Computed values

Cs3AgAuI in I4/mmm | SCAN (remark: doubtful: it includes the strain energy of another functional's geometry) | energy of mixing ΔE_mix (reference states: Cs3Au2I and Cs3Ag2I, both in space group P4/mmm) 2.720 meV per atom